Simulation summary

| crystal | symmetry | system | method | remark | surface formation energy [J/m²] | expt. |
|---|---|---|---|---|---|---|
| SrCaTi2Pd4Sb4 | I-4, tetragonal | (001) face | r2SCAN meta-GGA | - | 0.94 | - |
| Na2LiCl2 | P-3m1, trigonal | (0001) face | r2SCAN+rVV10 | - | 0.37 | - |
| Na4ScAs | I4/mmm, tetragonal | (001) face | r2SCAN meta-GGA | - | 0.22 | - |
| Ba2NiTeO6 | C2/m, monoclinic | (100) face | r2SCAN+U | - | 0.85 | - |
| type-II clathrate Si | Fd-3m | (111) surface | r2SCAN meta-GGA | - | 1.11 | Si (diamond, Fd-3m): surface energy = 1.23 J/m² (single crystal, (111) face) |
| RbBiO3 | Pm-3m | (210) surface | r2SCAN meta-GGA | - | 0.80 | - |
| FeCo4Ni2CuB4 | Pm, monoclinic | (011) face | r2SCAN meta-GGA | - | 2.52 | - |
| InAl4BiSb4 | R3m | (11-23) surface | r2SCAN+rVV10 | - | 0.72 | - |
| anatase-type ZrO2 | I4_1/amd, tetragonal | (100) face | r2SCAN meta-GGA | - | 1.07 | ZrO2 (monoclinic, P21/c): mean surface energy = 2.9 J/m² (surface enthalpy, hydrated surface, averaged over facets, calorimetry on nanoparticles) |
| ScHf3Be4Ge4 | P-6m2, hexagonal | (11-21) face | DFT (PBEsol) | - | 1.99 | - |
| Ca2InPb | Fm-3m | (110) surface | r2SCAN meta-GGA | - | 0.57 | - |
| HfTi2Nb4Mo | R-3m | (01-18) surface | r2SCAN meta-GGA | - | 2.15 | - |
| Rh2Ge | Fm-3m, cubic | (100) face | r2SCAN meta-GGA | - | 1.79 | - |
| K5CuO2(O2) | Cccm | (010) surface | r2SCAN+U | perhaps lowered by a distortion | 0.30 | - |
| Cs2PbGe | P-42c, tetragonal | (210) face | r2SCAN meta-GGA | perhaps lowered by a distortion | 0.21 | - |
| Co5Pt2 | C2/m | (31-1) surface | r2SCAN meta-GGA | - | 1.92 | - |